First-principles data

magnesium oxide (100) [Fm3̄m]/SrAgP(101̄0) [P6₃/mmc] stack by r²SCAN+rVV10 with HSE06 band edges -> hole barrier from MgO into SrAgP -3.43 eV, electron barrier from SrAgP into MgO 2.32 eV
tetragonal BeTi₂ (I4/mcm) by r²SCAN -> modulus of rigidity (G) 45 GPa, Young modulus 121 GPa
Im-3m Fe(111) on Pnma SrZnO2(001) by r²SCAN+rVV10 with HSE06 band edges (remark: this method failed a lab check: a barrier's change between two metals on one substrate) -> Schottky barrier Φ_n 1.49 eV, Schottky barrier Φ_p 2.36 eV
trinickel silicide (100) [Pm3̄m]/magnesium sulfide (100) [Fm3̄m] interface by r²SCAN+rVV10 (remark: this method failed a lab check: work of separation) -> interface separation energy 1.75 J m-2
magnesium sulfide (100) [Fm3̄m]/magnesium scandium sulfide (100) [Fd3̄m] interface, fit 3 by r²SCAN+rVV10 -> interface separation energy 0.389 J m-2, closest atomic contact across the interface 2.47 Å, interfacial dipole energy -1.02 eV
molybdenum ditelluride (001) [P2₁/m]/aluminum nitride (0001)A [P6₃mc] interface by r²SCAN+rVV10 (remark: this method failed a lab check: work of separation) -> interface separation energy 1.06 J m-2
I41/a CaZnF4(101) on I-42d CuGaS2(101) by r²SCAN+rVV10 with HSE06 band edges -> hole barrier from CaZnF₄ into CuGaS₂ -4.21 eV, electron barrier from CuGaS₂ into CaZnF₄ 1.43 eV
strontium chloride (111) [Fm3̄m]/scandium chloride (0001) [R3̄] stack by r²SCAN+rVV10 with HSE06 band edges -> hole barrier from SrCl₂ into ScCl₃ 0.653 eV, electron barrier from ScCl₃ into SrCl₂ 2.15 eV
zirconium disilicide (010) [Cmcm] on calcium manganite (010) [Pnma] by r²SCAN+rVV10 with HSE06 band edges (remark: this method failed a lab check: a barrier's change between two metals on one substrate) -> Schottky barrier Φ_n -0.354 eV, Schottky barrier Φ_p 2.26 eV
magnesium fluoride (110) [P4₂/mnm]/MgTe₂O₅(110) [Pbcn] stack by r²SCAN+rVV10 with HSE06 band edges -> hole barrier from MgF₂ into MgTe₂O₅ -5.02 eV, electron barrier from MgTe₂O₅ into MgF₂ 1.34 eV
Fm-3m Ag(100) on P42/mnm ZnF2(110) by r²SCAN+rVV10 with HSE06 band edges (remark: this method failed a lab check: a barrier's change between two metals on one substrate) -> Schottky barrier Φ_n 0.909 eV, Schottky barrier Φ_p 5.24 eV
iron platinum (100) [P4/mmm]/zinc sulfide (110) [F4̄3m] interface by r²SCAN+rVV10 (remark: this method failed a lab check: work of separation) -> interface separation energy 1.52 J m-2